Computed values

orthorhombic RuSbAs [Pmn21], at 600 K | r²SCAN | cutoff frequency for 50% of the phonon heat transport in 100 nm grains: 105 cm-1 | cutoff frequency for 90% of the phonon heat transport in 100 nm grains: 186 cm-1